Simulation summary

According to r2SCAN+rVV10, Cd2 Ge2 Se1 Te3 (space group R3m) has a total magnetic moment per atom of 0.0 μB per atom. At the r²SCAN level, C15b Laves phase CaMgNi₄ shows a ratio of the second-largest to the largest principal plasma energy of 1, a solar absorptance of a flat surface of 35 %, a light transmittance τv of a layer of thickness 10 nm under daylight illumination of 30 %, a −Re(ε)/Im(ε) at a wavelength of 633 nm of 0.55, a reflectance at 633 nm of 64 % and a variation of reflectance R with polarisation at 633 nm of 0 points. At the r2SCAN+rVV10 level, W5Si3Te3Se7S6 (space group Pm) shows a ΔHf of -0.5 eV per atom. At the r²SCAN level, K1 Mg2 S4 Sc1(011̄2) surface (space group P3̄m1) shows a surface formation energy of 0.5 J/m2. According to r2SCAN+rVV10, As1 In3 Te2 (space group P3̄m1) has a calculated density of 6.92 g/cm³, a decomposition energy (negative if stable) of 68 meV/atom, a cohesive energy (E_coh) of 3.01 eV per atom and an electronic DOS g(EF) of 0.26 per eV per atom. At the r²SCAN level, Cs2 Hf1 O3 (space group Cmcm) shows a bulk elastic modulus of 48 GPa. At the r²SCAN level, V6GeAs (space group Pm-3) shows a calculated density of 7.15 g/cm³, a decomposition energy (negative if stable) of -5 meV/atom, a cohesive energy (E_coh) of 4.79 eV per atom and an electronic DOS g(EF) of 0.98 per eV per atom. At the AMSET without the carriers' screening of phonons (r2SCAN's bands fitted to HSE06's, with spin-orbit coupling) level, Bi1 K1 Mg1 (space group P4/nmm) (temperature: 900, bands: hse06, carriers: holes, doping: 19) shows an AMSET-predicted Seebeck coefficient α at nh = 10¹⁹ cm⁻³ and T = 900 K of 302 μV K⁻¹, a maximum p-type power factor at 900 K from AMSET of 8.3 μW/(cm K²), a doping-optimised p-type AMSET power factor along the most favourable axis at 900 K of 11.0 μW/(cm K²), a best-to-worst-axis S²σ ratio at 900 K from AMSET, at the hole concentration that maximises the best-axis S²σ of 5.2 and a peak p-type ZT at 900 K with an assumed lattice thermal conductivity of 0.41. At the HSE06 level, Be1 Pd2 S3 (space group I4̄m2) shows a calculated energy band gap of 1.2 eV. At the r²SCAN level, Mo1 O3 (space group P2/c) shows a total magnetic moment per atom of 0.0 μB per atom. According to Boltzmann transport at a constant relaxation time (r2SCAN's bands fitted to HSE06's, with spin-orbit coupling), Au1 In1 Sn2 Te8 Zn2 (space group P4̄) (temperature: 600, bands: hse06, doping: 19) has a thermoelectric power from the band structure alone for 10¹⁹ holes/cm³ at 600 K of 348 μV K⁻¹, a conductivity effective mass m*c for 10¹⁹ cm⁻³ p-type doping at 600 K of 0.56 mₑ, a Fermi surface complexity factor at a hole concentration of 10¹⁹ cm⁻³ and 600 K of 1.5, a (S²σ)_max for hole doping (CRTA, τ = 10 fs, T = 600 K) of 14.8 μW/(cm K²), a p-type PF_max (best axis, 600 K, τ = 10 fs) of 18.4 μW/(cm K²) and a peak σS² along the most favourable axis relative to σS² along the least favourable axis at equal p-type doping (600 K) of 3.2. According to r2SCAN+rVV10, Sc1 Se3 Si1 (space group R3̄) has a volume of 24 Å^3/atom. According to HSE06, π-TbBO₃ (space group C2/c) (remark: 4f levels left out) has a calculated minimum direct band gap of 7.16 eV. At the Boltzmann equation in r2SCAN+U level, Hf1 O8 Sr1 V2 (space group P1̄) (temperature: 300) shows an average lattice thermal conductivity at 300 K (r2SCAN+U) of 2.57 W/m-K, a lattice thermal conductivity along the least conductive direction at 300 K (BTE, r2SCAN+U) of 1.76 W/m-K, a lattice thermal conductivity anisotropy κ_max/κ_min at 300 K (r2SCAN+U, BTE) of 1.78, an average frequency-normalised phonon broadening at 300 K at the r2SCAN+U level of 2.5 % and a coherence fraction κC/κL at 300 K (r2SCAN+U, BTE) of 23.22 %. At the r²SCAN level, Ga1 N2 Ti4 (space group Cmcm) shows a G-modulus of 121 GPa and an elastic modulus of 300 GPa. According to r²SCAN, Fe2 P2 Th1 (space group P3₂21) has a maximum local magnetic moment of 1.13 μ_B, a Js of 0.00 T and a magnetic energy difference ΔE = E_other − EFM (lowest-energy other order) of -14 meV per magnetic atom. At the r²SCAN level, Be1 Br4 Se4 Zn5 (space group P4̄2m) shows a conduction-band effective mass of 0.28 mₑ. At the r²SCAN level, La2 Si3 Zn6 (space group P6̄2m) shows a calculated density of 6.14 g/cm³, a decomposition energy (negative if stable) of -12 meV/atom, a cohesive energy (E_coh) of 3.27 eV per atom and an electronic DOS g(EF) of 0.10 per eV per atom. According to r²SCAN, SnSi10N14 (space group P21/m) has a G-modulus of 83 GPa and an elastic modulus of 208 GPa. According to HSE06, Al2 C1 S1 (space group I4̄2d) has a calculated minimum direct band gap of 2.52 eV and a calculated density of 2.68 g/cm³. According to r2SCAN+U, B2 Mn1 O6 Si1 (space group R3̄) has a ΔHf of -2.6 eV per atom. According to r²SCAN, In1 O4 Sc1 Sr1 (space group Pmc2₁) has a total magnetic moment per atom of 0.0 μB per atom. At the PBEsol level, Ni2 Si2 Th1(103) surface (space group I4/mmm) (nonmagnetic calculation) shows a surface formation energy of 1.7 J/m2. At the r²SCAN level, Cu1 In1 S1 Se1 (space group Pmm2) (temperature: 300) shows a lattice thermal conductivity along the c axis at 300 K (BTE, r2SCAN) of 6.72 W/m-K. According to r²SCAN, Cs2TiMo3O12 (space group C2) has a total magnetic moment per atom of 0.0 μB per atom. At the r2SCAN+U, with HSE06's ε∞ level, C2 Mn1 O6 Sr1 (space group P3̄1c) shows a highest zone-centre phonon wavenumber with the longitudinal-optical (LO) correction of 1569 cm^-1 and a dielectric factor 1/ε∞ − 1/ε0 in the Fröhlich coupling of 0.270. According to the Bethe-Salpeter equation for an X-ray absorption spectrum (on r2SCAN's bands), Cu(CO)(BF4) (space group R3m) has a BSE absorption cross-section at the first O K-edge peak of 7.52 Mb. According to HSE06, Ag1 As4 Ga1 Si2 (space group I4̄) has a calculated minimum direct band gap of 0.90 eV and a calculated Eg (with SOC) of 0.83 eV. At the r²SCAN level, Al2 C2 Hf3 Ta1 (space group P3m1) shows a calculated density of 10.39 g/cm³, a decomposition energy (negative if stable) of 38 meV/atom, a cohesive energy (E_coh) of 6.91 eV per atom and an electronic DOS g(EF) of 0.31 per eV per atom. According to r²SCAN, Al3B8 (space group Cmmm) has a volume of 9 Å^3/atom. At the r²SCAN level, VTcN (space group P4/nmm) shows a G-modulus of 180 GPa and an elastic modulus of 445 GPa. At the Boltzmann equation in PET-MAD, on a structure that the potential relaxed and DFT didn't level, Co5 Hf4 Na1 Sb4 Te2 Ti1 (space group P3m1) (temperature: 300) shows an off-diagonal fraction κOD/κL at 300 K (phonon Boltzmann transport, MLFF) of 3.65 %, a MLIP-BTE ratio of four-phonon to total scattering for heat-conducting modes at T = 300 K of 5.1 %, a phonon MFP at 50% of cumulative κL at 300 K from the Boltzmann transport equation with an MLIP of 25.9 nm, a κph(300 K) along a from Boltzmann transport with a machine-learned force field of 6.21 W/m-K, a MLIP-BTE κl ∥ b at 300 K of 6.21 W/m-K and a lattice thermal conductivity along [001] at 300 K obtained by solving the BTE with MLIP force constants of 1.00 W/m-K.